{"compound": "iridium interstitial in amorphous GeSe2", "system": "charge state 0, ground-state site in each structural model, averaged over models", "method": "DFT (r2SCAN)", "remark": "a learned potential made the glass; the guest binds to a flaw of the glass in some cells", "QTAIM charge of Ir [e]": -0.08, "M_tot [Bohr magnetons]": 1}
{"compound": "iridium interstitial in amorphous La2O3", "system": "charge state 0, ground-state site in each structural model, averaged over models", "method": "DFT (r2SCAN)", "remark": "a learned potential made the glass; charge or spin leaves the guest in some cells", "QTAIM charge of Ir [e]": 0.02, "M_tot [Bohr magnetons]": 1}
{"compound": "orthorhombic RhSi", "space_group": "No. 62", "system": "vacancy-mediated iridium diffusion, Rh-site species + V_Rh pair, cell setting with b < a < c", "method": "DFT (r2SCAN)", "QB(Ir, TS) from Bader charge analysis [e]": -1.70, "local magnetic moment on Ir in the transition state [Bohr magnetons]": 0, "relaxation volume at the saddle point [Å³]": -0.4, "closest Ir-Si contact in the saddle-point configuration [Å]": 2.25}
{"compound": "adsorbate-free Ir(111)", "system": "surface Ir atom (bonded to 9 Ir, and to Cl of the adsorbate; 0.1 Å above the adsorbate-free surface's top heavy atom) beside intact adsorbed SiMe2Cl2, coverage 0.98 × 10¹⁴ cm⁻²", "method": "r2SCAN on r2SCAN+rVV10 geometries", "remark": "at best metastable, as a reacted form is lower", "Ir Bader charge (ground state) [e]": 0.02, "final-state partial charge on Ir from Bader analysis, including the charge of the core hole [e]": -0.13}